With r2SCAN+rVV10, we obtain for trigonal In$_3$SCl$_7$ [P3m1, no. 156] an energy above hull of 17 meV/atom, a cohesive energy of 3.18 eV/atom and a density of 3.69 g/cm³.

Calculations on the Sn$_\text{In}$ defect in orthorhombic AlGaInSb$_3$ [Imm2, no. 44] with r2SCAN+rVV10 with HSE06 band edges yield a transition level above valence band (+1/0) of 0.94 eV and a transition level below conduction band (+1/0) of 0.01 eV.

With r2SCAN, we obtain for orthorhombic BeHgS$_2$(110) surface [Pna2$_1$, no. 33] (terminated by Hg over S, from the bulk band edges) an ionization energy of 6.25 eV.

Calculations on triclinic C$_8$H$_7$NdO$_9$(011) surface [P$\bar{1}$, no. 2] (terminated by H over half a layer of H and O) with r2SCAN+rVV10 yield a surface energy of 0.57 J/m2.

Calculations on Si on C's site next to interstitial N in 4H-SiC [P63mc] with HSE06 (remark: Si_C–N_i(+3) can rearrange into a lower defect; Si_C–N_i can rearrange into a lower defect) yield a net spin moment (charge +3) of 0 μB.

Calculations on monoclinic V$_3$LaO$_9$ [P2$_1$/m, no. 11] with r2SCAN with HSE06 band edges (remark: only lower bounds) yield a n type limit below conduction band of 0.41 eV.

With r2SCAN+rVV10, we obtain for monoclinic Ga$_2$Ag$_2$Te$_3$S [C2, no. 5] a formation energy of -0.36 eV/atom.

With r2SCAN, we obtain for bilayer ruthenate Ru$_2$Ca$_3$O$_7$(100) surface (terminated by O over Ca) a surface energy of 0.88 J/m2.

With HSE06, we obtain for the O$_\text{i}$ defect in cubic NbGaBa$_2$O$_6$ [Fm$\bar{3}$m, no. 225] a transition level above valence band (+1/0) of 0.77 eV, a transition level below conduction band (+1/0) of 4.04 eV, a transition level above valence band (0/-2) of 3.31 eV and a transition level below conduction band (0/-2) of 1.50 eV.

Calculations on Li on Zn's site in alpha-Zn2V2O7 [C2/c] (in the growth that favours it most) with r2SCAN with HSE06 band edges (remark: further charges may be stable) yield a formation energy with Fermi level in mid gap of 0.69 eV.

Calculations on the Cr$_\text{Cu}$ defect in rhombohedral CuGeAsS [R3m, no. 160] (optimal growth conditions for forming the defect) with r2SCAN with HSE06 band edges (remark: further charges may be stable) yield a formation energy with Fermi level in mid gap of 1.26 eV.

With r2SCAN, we obtain for D022 Al$_3$Ti(101) surface (terminated by half a layer of Al over Al and Ti) a surface energy of 1.88 J/m2.